First-principles data

| crystal | space group | theory | density of states within about 0.2 eV of the Fermi energy [states/eV per atom] |
|---|---|---|---|
| ThPd | Pnma | r²SCAN+SOC | 0.823 |